Computed values

At the DD-PBE0 on HSE06 geometries level, the P_C-H_i associate in 4H-silicon carbide [P63mc] (4H polytype, charge +1, spin 1/2, on the hexagonal site of C, about Cs symmetry, nucleus: Si with 3 C at 1.85 to 1.86 Å, 1 H at 1.95 Å and 1 P at 2.16 Å, 1.95 Å from the atom with the most spin) (remark: this charge is never the stable one; the isotropic part lacks core polarization) shows a ²⁹Si a_iso of -62.1 MHz and an anisotropic ²⁹Si hyperfine constant b (A∥ = a + 2b) of -3.90 MHz.

At the r²SCAN level, an O atom (bonded to 2 In and 1 Ga; 3.20 Å from the defect) at an O vacancy (charge 0; the missing O was bonded to 2 In, 1 Ga and 1 Zn; nearest metals Zn at 1.5 Å, Ga at 1.6 Å, In at 2.3 Å, In at 2.6 Å and Zn at 3.8 Å) in a-InGaZnO4 at a low density of 5.53 g/cm³ (remark: such values missed their lab check; a learned potential made the glass) shows a ¹⁷O quadrupole coupling constant (C_Q) of 3.33 MHz and a quadrupolar asymmetry of 0.17.

According to rev-vdW-DF2, the formation of 2 O* from surface-bound O2 on the (0001) facet of Ru with C2H5 already adsorbed at an areal density of 2.9 nm⁻² (lateral cell area: 1.02 nm²) (remark: not checked against measurements; an adsorbed state may be short-lived; it may split as it lands; the search may have missed a lower arrangement of the layer) has a surface reaction energy ΔE, each adsorbate in its own cell of -3.80 eV.

According to r²SCAN, Pt2B [P63/mmc] (remark: the lattice has imaginary phonons at 295 K in one or more functionals) has a unit-cell parameter a of 2.928 Å and a c-axis lattice parameter of 10.334 Å.

According to HSE, Mg and Ta co-doped wurtzite AlN (16.7% and 8.33% of cation sites, respectively) (fully relaxed Al36Mg8Ta4N48 supercell, one special quasi-random structure) (remark: this method missed its lab check) has a calculated band-gap energy (counting any defect levels) of 3.25 eV.

At the r2SCAN+rVV10 level, the reaction butanal → C4H7O* + H* (by C-H scission) on O-terminated TiN(111) with 1 ML O on the sites of the next N layer and H on 1/3 of the O atoms (slab cell with a surface area of 0.93 nm²) shows a H-O distance of the bond formed in the reaction, in the product geometry of 0.99 Å and a C-O distance of the bond formed in the reaction, in the product geometry of 1.36 Å.

According to HSE06 on r2SCAN geometries, an In atom (bonded to 5 O; 2.44 Å from the defect) at interstitial H (charge +1; as a hydroxyl; nearest metals In at 2.4 Å, In at 2.5 Å, In at 2.6 Å, In at 2.8 Å and In at 3.3 Å) in amorphous In-Zn oxide (In:Zn = 5:1) (remark: such values missed their lab check, which had only other elements; a learned potential made the glass) has a nuclear quadrupole interaction constant C_Q(¹¹⁵In) of 177 MHz.

According to r2SCAN+rVV10 on rev-vdW-DF2 geometries, an ordered monolayer of the sulfonic acid C12H26O3S (R-SO3H → RSO3* + H*, R = dodecyl, H* on a surface anion) on anatase-type TiO2 with a clean exposed (101) plane (3.45 × 10¹⁴ molecules/cm², 2 per cell) (remark: not checked against measurements) has a ΔE_rxn per molecule (vs uncoated surface + gas, negative if favourable) of -2.83 eV.

At the scalar-relativistic LDA level, an isolated pair of neutral Ne and Cr atoms (lowest electronic state found, head-on collision, by centre-of-mass energy) (remark: not checked against measurements) shows a closest-approach distance at 1000 eV of 0.401 Å and a closest-approach distance at 3000 eV of 0.2503 Å.

At the transition-state theory on optB88-vdW//r2SCAN+rVV10 level, the reaction C6H11O* + H* → C6H12O at a full inhibitor layer of 3-hexyne (bound by hexyne + H* → C6H11*; 2.7 per nm²) on a-MoO3 surface (4.1 OH nm⁻²) representing the native oxide of molybdenum (slab cell with a surface area of 1.46 nm²) (remark: r2SCAN+rVV10 missed its lab check on layers' densities and losses; one patch of a glass that a learned potential made; the reference surface relaxed to a lower form) shows a forward Arrhenius activation energy at 250 °C of 1.17 eV, a decadic logarithm of the rate constant for the forward step in s⁻¹ at 250 °C of 1.7, a decadic logarithm of the reverse reaction rate constant, k in s⁻¹, at 250 °C of 9.6, an E_a,des of the gaseous product at 250 °C (Arrhenius) of 1.96 eV and a log10 of the desorption rate constant of the gaseous product in s⁻¹ at 250 °C of -0.1.

At the HSE level, an O vacancy with added H near the interface of amorphous SiO2 on amorphous InGaZnO4 (model 2) (0.5 Å into the amorphous SiO2 from interface 2) (remark: one site in one model; includes a wider rearrangement of the stack; the passivant doesn't stay bonded at the defect; its depth differs with its charge; not checked against measurements) shows an energy gain on capture of a free H atom (positive if bound), Fermi level at the a-InGaZnO4 valence band maximum of 5.33 eV and an energy gain on capture of a free H atom (positive if bound), Fermi level at the centre of the a-InGaZnO4 gap of 4.02 eV.

According to rev-vdW-DF2, Al(hfac)(CH3)2 adsorbed on Cu(111) (hfac: hexafluoroacetylacetonate) (remark: this method missed its lab check) has an adsorption energy E_ads (negative = bound) of -0.59 eV and a formation energy w.r.t. Al(s) + CH4(g) + H2O(g) + HF(g) + H2(g) of 8.57 eV.

According to r2SCAN on r2SCAN+rVV10 geometries, an unsupported 8-cation-layer ZrO2 (101) slab cleaved from the centrosymmetric orthorhombic Pbcn phase (Miller indices referred to a 5.0 × 5.6 × 5.2 Å cell, 3 H2O adsorbed per 41 Å² surface cell on each side) (remark: the same calculation in r2SCAN+rVV10 missed its lab check; the Pbcn crystal isn't quite a minimum; rough, as the bare film leaves this phase) has an energy of adsorption on the initially bare film, per H2O (negative when energetically favoured) of -1.060 eV.

At the ωB97X-D3(BJ) level, gaseous CCl2Br⁻ (singlet, anion of: bromodichloromethyl radical) shows an ω_harm (mode 1 of 6, numbered by increasing wavenumber) of 191 cm-1, an ω_harm (mode 2 of 6, numbered by increasing wavenumber) of 198 cm-1, an ω_harm (mode 3 of 6, numbered by increasing wavenumber) of 294 cm-1, an ω_harm (mode 4 of 6, numbered by increasing wavenumber) of 498 cm-1, an ω_harm (mode 5 of 6, numbered by increasing wavenumber) of 575 cm-1 and an ω_harm (mode 6 of 6, numbered by increasing wavenumber) of 575 cm-1.

According to PBEsol ΔSCF on r2SCAN+rVV10 geometries, a surface O atom (bonded to H and 2 Al; donating an H bond to O; 2.5 Å below the adsorbate-free surface's top heavy atom) beside intact adsorbed SiF2 on amorphous Al2O3 with 7.2 OH per nm² (coverage 0.90 per nm²) (remark: its lab check passed, but had no case like this; one small patch, and a learned potential made the glass; the surface is metastable, as it has a lower form; a bond of the surface opens) has an E_B(O 1s) (adsorbate-free surface E_vac = 0, calibrated to one experimental line) of 537.97 eV and an O 1s core-level shift with respect to the substrate line of 1.93 eV.

According to r2SCAN ΔSCF on r2SCAN+rVV10 geometries, a surface Si atom (bonded to 3 N, and to Ru of the adsorbate; 0.1 Å below the adsorbate-free surface's top heavy atom) beside intact adsorbed RuCp2 on bare β-Si3N4(0001) (coverage 0.67 per nm²) (remark: its lab check passed, but had no case like this; the surface is metastable, as it has a lower form; partly dissociated, with a bond stretched by over 18%) has an E_B(Si 2p3/2) (adsorbate-free surface E_vac = 0, calibrated to one experimental line) of 107.04 eV, a Si 2p3/2 core-level shift with respect to the substrate line of 0.23 eV, a Si 2p3/2 initial-state shift vs. the substrate line of 0.75 eV and a Si 2p3/2 XPS shift due to final-state effects, measured from the substrate's own peak of -0.52 eV.

At the RPBE-D3//r2SCAN+rVV10 level, atomic Cl adsorbed on amorphous Si2N2O with 1.7 NH2, 3.4 OH and 3.4 NH per nm² (coverage 0.85 per nm²) (remark: not checked against measurements; one small patch, and a learned potential made the glass; the surface is metastable, as it has a lower form) shows an adsorption energy (negative if bound) of -1.29 eV and an adsorption energy relative to ½ Cl2 of 0.01 eV.

At the ωB97M-V/C-PCM//B3LYP-D4 level, Si–C bond cleavage by HF in the low-k organosilicate cluster model Si(OSiH3)2(OH)-CH3 in aqueous solution (explicit solvation by 3 further H2O, 1 mol dm⁻³ etchant, by an associative mechanism) (remark: this method missed its lab check) shows a free energy of the pre-reaction complex with respect to the isolated reactants at 25 °C of 29.1 kJ mol⁻¹, a free energy of TS1 with respect to the isolated reactants at 25 °C (Si–F formation with 2 H transfers) of 83.6 kJ mol⁻¹, a Gibbs energy of the addition intermediate at 25 °C measured from the isolated reactants of 68.8 kJ mol⁻¹, a ΔG‡(TS2) with respect to the separated reactants for Si–C scission with H transfer at 25 °C of 175.9 kJ mol⁻¹ and a G(product complex) − G(separated reactants) at 25 °C of -80.3 kJ mol⁻¹.

At the r2SCAN-D4//ωB97X-D3(BJ) level, the gas-phase dissociative electron attachment e⁻ + Si(allyl)Cl3 → Si(allyl)Cl2⁻ (rearranged) + Cl (remark: not checked against measurements) shows an E_th (thermochemical, 0 K) of 2.47 eV.

According to r2SCAN + SOC + Boltzmann transport with a constant mean free path, LiAg2Al [Fm-3m] (r2SCAN structure) (remark: the same calculation in r2SCAN missed its lab check) has an initial slope dρ_H/dB of the ordinary Hall resistivity at 295 K (negative if electron-like) of 0.592 ×10⁻¹⁰ m³/C.

According to r2SCAN+rVV10, 1L-SnTe in the SnS-type phase (biaxial strain: +2%, starting geometry for relaxation: polar) (remark: not checked against measurements) has an armchair-direction cell parameter of 4.697 Å, a lattice parameter in the zigzag direction of 4.591 Å, a vertical distance between the topmost and bottommost atoms of 2.97 Å, a polar displacement of the metal atoms along the armchair direction of 0.315 Å, an in-plane 2D polarization of 267 pC/m and a Z_eff per metal atom over its polar displacement of 5.7 e.

At the HSE level, the Cr_Si defect in silicon (charge 0, spin 1, about Td symmetry, nucleus: Cr with 4 Si at 2.44 to 2.45 Å, part of the defect and with the most spin) (remark: not checked against measurements; may be spin-contaminated) shows a ⁵³Cr quadrupole coupling constant of 0.00 MHz.

According to r2SCAN + SOC, niobium monosulfide [P-6m2] (DFT-r2SCAN optimised crystal structure) has a mean Fermi velocity v_F of 6.21 ×10⁵ m/s.

At the rev-vdW-DF2 level, the elementary step SiH_ad → H_ad + Si_ad on the Rh(111) surface in the presence of 7.9 coadsorbed CO per nm² (lateral cell area: 1.01 nm²) (remark: the barrier may be too high, as the path starts above the reactants' lowest state) shows a d(Si–H) at the transition state for the bond being cleaved of 2.12 Å, a ν‡ (magnitude of the imaginary frequency, fixed slab) of 375 cm-1, a net adsorbate charge at the transition state from Bader analysis of 0.88 e and a ΔE_ZPE‡ for the forward reaction of -0.07 eV.

At the r2SCAN on r2SCAN+rVV10 geometries level, a C atom (in C6H14NSi; bonded to H, N and 2 C; one of 2 alike) of reacted SiH3(NiPr2) (split into C6H14NSi (on Ir) and 3 × H (on Ir)) on adsorbate-free Ir(111) (surface coverage 0.98 nm⁻²) (remark: other products may be lower) shows a Bader atomic charge q(C) in the electronic ground state of 0.41 e and a range of initial-state C 1s core-level shifts among like atoms (max − min) of 0.06 eV.

According to PBEsol on HSE06 geometries, an O vacancy (charge +2; 1.8 Å into the orthorhombic Hf0.5Zr0.5O2 from the interface; nearest its centre are O at 2.0 Å, O at 2.0 Å and Zr at 2.1 Å) in a stack of orthorhombic-phase (100) Hf0.5Zr0.5O2 on top of a-SiO2 (remark: atoms' shifts narrowly missed their lab check; one small model of the interface; the alloy is an ordered stand-in) has an initial-state O 1s binding energy shift due to the defect, for a single atom 2.8 Å from the defect centre of 0.36 eV, a change in O 1s binding energy on introducing the defect (initial-state model, single atom, lower in value of 2 kinds of site 2.9 Å from the defect centre) of 0.20 eV, an initial-state O 1s BE shift due to the defect for the atom with the higher of 2 distinct values 2.9 Å from its center of 0.48 eV, a change in O 1s binding energy on introducing the defect (initial-state model, single atom, lower in value of 2 kinds of site 3.0 Å from the defect centre) of 0.27 eV, an initial-state O 1s BE shift due to the defect for the atom with the higher of 2 distinct values 3.0 Å from its center of 0.35 eV and an initial-state O 1s binding energy shift due to the defect, for a single atom 3.2 Å from the defect centre of 0.53 eV.

At the r2SCAN+rVV10//rev-vdW-DF2 level, the reaction 3 Rh(CH2CHCH2)3(g) + 8 SiH2I2(g) → Rh3Si4(s) + 4 SiI4(g) + 9 CH3CHCH2(g) + 7/2 H2(g) (remark: this method missed its lab check, putting depositions too far uphill) shows a reaction energy from total electronic energies of -11.63 eV, a free energy change of the reaction at 200 °C, 1 bar of each gas of -14.96 eV, a free energy change of the reaction at 300 °C, 1 bar of each gas of -15.73 eV and a free energy change of the reaction at 400 °C, 1 bar of each gas of -16.49 eV.

At the PBE0-D3(BJ)/SMD//B3LYP-D4 with 12 explicit outer waters level, aqueous ligand substitution ([Fe(CN)2(H2O)4] + CN⁻ = [Fe(CN)3(H2O)3]⁻ + H2O) (ligand, in any protonation state: cyanide) (remark: the same calculation in ωB97M-V/SMD missed its lab check; the method's mean absolute error on like measurements is 2.2 log units; a species may have a lower form) shows a log stability constant (log₁₀ K) at 25 °C of 4.9.

According to ωB97X-V, the transition state of the gas-phase ligand exchange MoF6 + AlI3 → MoF5I + AlFI2 (singlet path, step 2 of 2) has an unsigned imaginary frequency ν_i of 46 cm-1 and a sum of Hirshfeld charges on the atoms of the first reactant of -0.06 e.

According to LAK + Boltzmann transport with a constant mean free path, Rh3Ga5 [P-1] (r2SCAN structure, axes a < b < c) (remark: the same calculation in r2SCAN missed its lab check; a component's sign depends on the scattering that is assumed) has a 295 K ordinary Hall coeff. (low field, avg. over directions, − for electrons, + for holes) of -1.12 ×10⁻¹⁰ m³/C.

At the r2SCAN+rVV10 level, wurtzite AlN with Gd on 16.7% of the cation sites ((0001) film at 0% biaxial strain, one quasi-random Al40Gd8N48 cell) shows an ECN of Al of 4.0, a mean bond length around Al of 1.909 Å, an ECN of Gd of 4.0, a mean bond length around Gd of 2.238 Å, an ECN of N of 3.6 and a mean bond length around N of 1.924 Å.

According to PW6B95-D3(BJ)//ωB97X-D3(BJ), the gas-phase reaction Ru(tmm)(CO)2 + Si(OH)(CH3)(OSiH3)2 → RuH(OSi(CH3)(OSiH3)2)(tmm)(CO)2 (second reactant: a molecular model of a silanol beside a methyl; surface modeled: a low-k organosilicate; tmm: trimethylenemethane) (remark: not checked against measurements) has an activation enthalpy at 298 K relative to the separated reactants on the triplet surface of 231.1 kJ mol⁻¹.